Calculated properties

PBE0-D3(BJ)/SMD//B3LYP-D4 with 12 explicit outer waters gives the aqueous equilibrium [Mg(NO3)(H2O)5]⁺ ⇌ [Mg(NO3)(OH)(H2O)4] + H⁺ (ligand, in any protonation state: nitrate) (remark: the same calculation in ωB97M-V/SMD missed its lab check; the method's mean absolute error on like measurements is 2.2 log units) an acid dissociation exponent at 25 °C of 6.3. G0W0@ωB97X-D3(BJ)//ωB97X-D3(BJ) gives gaseous V(SH)2 (name: bis(sulfanyl)vanadium) (remark: not checked against measurements) an electron binding energy of occupied level 7, numbered downward from the highest with degenerate levels taken together of 10.0 eV, an electron binding energy of occupied level 8, numbered downward from the highest with degenerate levels taken together of 11.2 eV, an electron binding energy of occupied level 9, numbered downward from the highest with degenerate levels taken together of 11.7 eV, an electron binding energy of occupied level 10, numbered downward from the highest with degenerate levels taken together of 13.7 eV, an electron binding energy of occupied level 11, numbered downward from the highest with degenerate levels taken together of 14.0 eV and an electron binding energy of occupied level 12, numbered downward from the highest with degenerate levels taken together of 21.7 eV. hybrid DFT (HSE06) gives interstitial Ge (Ge_i) diffusion in cuprite (Cu2O) (path: the lowest for long-range travel, charge +2) (remark: a rival form or path lies close; not checked against measurements) a lowest principal value of the migration dipole tensor, P_saddle − ⟨P_ground⟩ with the ground state averaged over its orientations (positive when it dilates the lattice) of -5.4 eV, an intermediate principal value of the saddle-point elastic dipole tensor relative to the orientation-averaged ground state (positive = expansive) of -5.4 eV and a largest principal value of the saddle-point elastic dipole tensor relative to the orientationally averaged ground-state dipole tensor (positive for lattice expansion) of -1.9 eV. DFT (r2SCAN) predicts that a free-standing (111) nanofilm (thickness 0.43 nm) of RhAl [Pm-3m] (5 atomic layers, symmetric Al termination) has a N(E_F) of 0.413 states/(eV atom). r2SCAN with semicore states gives an O atom (bonded to 3 Ga at 1.81 to 2.16 Å) in amorphous Ga2O3 (defect-free, melt-quenched sample 7) (remark: such values missed their lab check; a learned potential made the glass) a ¹⁷O QCC (C_Q) of 5.70 MHz. PBEsol on rescaled r2SCAN geometries predicts that a free-standing 1.14 nm thick (001) film of TaP [I41md] (8 atomic layers, unlike faces with the top one Ta-terminated, with 9 H atoms/nm² adsorbed in an ordered layer on the top face, 300 K, current along the less conductive in-plane <100> axis) (remark: not checked against measurements; for the clean film: functionals differ widely on its moments) has a G_bal/G_bal,clean along the same crystal direction of 0.725. rev-vdW-DF2 predicts that Ir(CH2CHCH2)3(ads) → Ir(CH2CHCH2)2(CH2CCH2)(ads) + H(ads) on Ir(211) at a CH2CHCH2 precoverage of 2.2 nm⁻² (1.82 nm² surface supercell) (remark: this method missed its lab check on clean surfaces' barriers) has a forward barrier E_a,fwd, referenced to the adsorbed reactant of 0.78 eV, an apparent activation energy relative to the gas-phase reactant of -1.91 eV and an E_TS(covered) − E_TS(clean), both relative to the gas phase of 2.38 eV. harmonic transition-state theory on optB88-vdW//rev-vdW-DF2 predicts that the reaction Rh(MeCp)(chd)* + O* → Rh(MeCp)* + cyclo[CH(O)CHCH2CH2CHCH]* on Rh(100) (chd: 1,3-cyclohexadiene) (remark: the same calculation in rev-vdW-DF2 missed its lab check on barriers; a ligand is bound by another atom than usual; an adsorbate's ring lies on the surface, and has nearly left its metal; the path may rise further; only an estimate, as no saddle converged) has a log10 of the site-normalized backward rate constant in s⁻¹ at unit coverages, 300 °C of -10.0. r2SCAN+rVV10 gives a shorted MIM capacitor with a wurtzite Al0.67Sc0.33N(0001) dielectric and Pt(111) electrodes (8 cation planes thick, ordered alloy with zigzag chains of the rarer cation, fcc Pt strained to fit the film, abrupt single-domain model, polarized from bottom to top, with one added H atom in the layer of cation plane 5 from the bottom, one per 55 Å², neutral cell, planes counted from the interface that the polarization points away from) (remark: not checked against measurements) a defect-induced band shift in cation layer 7 with respect to the Fermi level of -0.38 eV and a defect-induced band shift in cation layer 8 with respect to the Fermi level of -0.17 eV. r2SCAN on r2SCAN+rVV10 geometries gives a Cl atom (bonded to W, and to 3 Mo of the surface) of intact adsorbed WCl5 on 0.5 ML O(3-fold hollow)/Mo(110)-(2×1) (surface coverage 0.89 nm⁻²) (remark: partly dissociated, with a bond stretched by over 18%; at best metastable, as a reacted form is lower) a ground-state partial charge on Cl from Bader analysis of -0.59 e, a Cl Bader charge (core-hole state, incl. hole charge) of -0.07 e and a change in adsorbate Bader electron population from the ground state to the core-hole state (overestimates electron transfer) of 0.59. r2SCAN on HSE06 geometries gives C on O's site next to Ge on Al's site in alpha-Al2O3 [R-3c] (charge +1, spin 1, about C1 symmetry, nucleus: C with 1 Ge at 1.86 Å and 3 Al at 1.98 to 2.19 Å, part of the defect and with the most spin) a spin-up minus spin-down electron count in the atom's Voronoi cell of 1.432 electrons. DFT (r2SCAN) predicts that a Ga atom (bonded to 5 O; 3.50 Å from the defect) at an O vacancy (charge +2; the missing O was bonded to 1 In and 2 Ga; nearest metals Ga at 2.1 Å, Ga at 2.2 Å, In at 2.9 Å, In at 3.3 Å and Ga at 3.4 Å) in amorphous In-Ga-O with In:Ga = 1:2 (remark: not checked against measurements; a learned potential made the glass; without the cell's charged background, about 0.2 eV higher per unit of positive charge; with the core hole its sign may differ) has an initial-state Ga 1s core-level shift (CLS) from the mean Ga binding energy in the defect-free film of -0.13 eV and an initial-state Ga 1s core-level binding energy shift relative to the same atom in the defect-free structure of 0.53 eV. r2SCAN with semicore states predicts that a Ga atom (bonded to 4 O at 1.83 to 1.89 Å) in amorphous In-Ga oxide (In:Ga = 1:1) (defect-free, quenched sample 5) (remark: such values missed their lab check; a learned potential made the glass; the sign means little, as η is near 1) has a C_Q (e²qQ/h) of ⁷¹Ga of 13.0 MHz. RPBE on rescaled r2SCAN geometries gives an excess oxygen atom in a-Ni50Ta50 (ensemble average over cells, no zero-point contribution) (remark: not checked against measurements; the glass itself settled at a site, which makes this unsure; a most stable site has a host atom moved to another place, and a lower one may have been missed; a learned potential made the glass) a solution energy E_sol at the lowest-energy site (per atom, referenced to triplet O2 gas) of -3.27 eV. DFT (r2SCAN) predicts that an extra Rh atom in organosilicate glass (SiCOH) with one methyl group to three Si (charge -1, Fermi level at mid-gap, mean over cells' lowest sites) (remark: not checked against measurements; the glass is a bond-switching model) has a solution energy with bulk rhodium as the reference state of 4.70 eV and a dissolution energy with respect to a free Rh atom of -0.70 eV. rev-vdW-DF2//r2SCAN+rVV10 predicts that the reaction Sc* + 3 F* + 2 SiI4(g) → Sc vacancy + ScFI2(g) + 2 SiFI3(g) at a top Sc atom (originally bonded to 5 F) on 5-coordinated surface site of ScF3 (100) (surface unit cell of 1.62 nm²) (remark: r2SCAN+rVV10 missed its lab check on which materials etch; includes a rearrangement of the surface; the vacancy's form may be peculiar to r2SCAN+rVV10) has an overall reaction energy per atom removed of 4.58 eV.